Calculations on LiYbW2O8 (P2/c) with DFT-r2SCAN yield an electron density of states mass of 30 m_e, an effective density of conduction states at 300 K of 4.1e+21 per cm³, a distance to the next conduction band of its spin of 2.78 eV, a hole mass of 31 m_e, a hole density of states mass of 13 m_e and an effective density of valence states at 300 K of 1.1e+21 per cm³.